Formula, Symmetry, Case, Theory, Remark, Result, observed
SrZn3Ga9, P-1, "neutral Ga vacancy (next to 10 Ga, 1 Sr and 3 Zn), 26-atom cell, from the pure elements", GGA-PBEsol, -, defect formation energy 0.4 eV, -
Pd3Ag7, P-1, "Pt substituting for Ag (site 3 of 4), 1 in 21", HSE, -, density of states within about 0.4 eV of the Fermi level 0.220 states/eV per atom, -
yttrium nitride (Y3N2), #166, "neutral Y vacancy (3-fold site), supercell of 35 atoms", DFT-LDA, -, density of states within about 0.4 eV of the Fermi level 0.576 states/eV per atom, -
Cs3K2AuAs2, R-3m, -, HSE, doubtful: it includes the strain energy of another functional's geometry, energy of formation -0.4 eV/atom, -
ordered Sc0.75Ga0.25N, #65, "neutral N vacancy (next to 1 Ga and 5 Sc), supercell of 32 atoms", HSE, -, theoretical widest gap near the Fermi level 0.845 eV; theoretical gap between filled and empty levels 0.000 eV, -
MgSnGe2O6, #146, -, DD-RSH-CAM, -, theoretical widest gap near the Fermi level 5.737 eV; theoretical gap between filled and empty levels 5.737 eV, -
(010) Cu2SiS2Se surface, #44, 16.5 Å thin film, GGA-PBEsol, -, ionization energy 4.6 eV, -
TiMo3Te8, Pmm2, -, r²SCAN+rVV10, -, density of states within about 0.4 eV of the Fermi level 0.425 states/eV per atom, -
LiH3Se2O6, #1, "neutral H vacancy (site 2 of 3), supercell of 72 atoms", DD-r²SCANH, doubtful, theoretical widest gap near the Fermi level 4.001 eV, "undoped LiH3Se2O6 (Pc): optical gap 4.9 eV (single crystal, 293 K, optical absorption edge)"
ordered Ba0.5Sr0.375Ca0.125Te, #166, -, PET-MAD-S 1.6 (machine-learned potential), -, elastic Debye temperature 193.9 K, -
intermetallic PtAuAg2, #166, -, r²SCAN, doubtful, density of states within about 0.4 eV of the Fermi level 0.363 states/eV per atom, -
scheelite-type KTcO4, I41/a, "(001) surface, 12.6 Å film", GGA-PBEsol, -, theoretical smallest direct gap 3.374 eV, -